First-principles data

N_O with added H near the a-HfO$_2$/a-InGaZn$_4$O$_7$ interface, 0.5 Å into the a-InGaZn$_4$O$_7$ from interface 1 by DFT-HSE06 (remark: one site in one model; the passivant doesn't stay bonded at the defect; a nearby site is lower; a lower state of another sort isn't counted; includes a wider rearrangement of the stack; its depth differs with its charge; this method missed its lab check) -> transition level above valence band of amorphous InGaZn4O7 (+6/+4) 1.39 eV